Computed values

| Crystal | Case | Method | Remark | (EF − E_CBM)_SOC − (EF − E_CBM)_noSOC for the rigid-band pristine host with the same number of electrons [eV] |
|---|---|---|---|---|
| MgZnO2 (Pmc21) with 12.5% of the Zn sites occupied by In (2.6×10²¹ cm⁻³) | ordered alloy, periodic array of neutral dopants, at the undoped r2SCAN lattice | r2SCAN meta-GGA | not checked against measurements | -0.001 |